Computed values

AgAuO₂ in I4₁22, tetragonal by r2SCAN -> volume-specific absorption cross-section σ_abs/V of a small sphere in H₂O (400–700 nm) 13 μm²/μm³, volume-specific absorption cross-section σ_abs/V of a small sphere in H₂O (700–1350 nm) 12 μm²/μm³
Nb2PdSe6 in C2/m by r2SCAN+rVV10 -> volume-specific absorption cross-section σ_abs/V of a small sphere in H₂O (400–700 nm) 9.8 μm²/μm³, volume-specific absorption cross-section σ_abs/V of a small sphere in H₂O (700–1350 nm) 4.2 μm²/μm³
TiPdAl₅ in P4/mmm, tetragonal by r2SCAN -> volume-specific absorption cross-section σ_abs/V of a small sphere in H₂O (400–700 nm) 13 μm²/μm³, volume-specific absorption cross-section σ_abs/V of a small sphere in H₂O (700–1350 nm) 6.6 μm²/μm³
Pt₃Ge in I4/mcm, tetragonal by r2SCAN -> volume-specific absorption cross-section σ_abs/V of a small sphere in H₂O (400–700 nm) 10 μm²/μm³, volume-specific absorption cross-section σ_abs/V of a small sphere in H₂O (700–1350 nm) 3.0 μm²/μm³
TaIr₂Pd in P4/mmm, tetragonal by r2SCAN -> volume-specific absorption cross-section σ_abs/V of a small sphere in H₂O (400–700 nm) 6.1 μm²/μm³, volume-specific absorption cross-section σ_abs/V of a small sphere in H₂O (700–1350 nm) 3.4 μm²/μm³
SrRuSn₂ in P2₁/m, monoclinic by r2SCAN -> volume-specific absorption cross-section σ_abs/V of a small sphere in H₂O (400–700 nm) 20 μm²/μm³, volume-specific absorption cross-section σ_abs/V of a small sphere in H₂O (700–1350 nm) 7.0 μm²/μm³
CeRuB2 in Pnma by r2SCAN -> volume-specific absorption cross-section σ_abs/V of a small sphere in H₂O (400–700 nm) 11 μm²/μm³, volume-specific absorption cross-section σ_abs/V of a small sphere in H₂O (700–1350 nm) 3.8 μm²/μm³
CoZnIn in Pmmm, orthorhombic by r2SCAN -> volume-specific absorption cross-section σ_abs/V of a small sphere in H₂O (400–700 nm) 17 μm²/μm³, volume-specific absorption cross-section σ_abs/V of a small sphere in H₂O (700–1350 nm) 3.4 μm²/μm³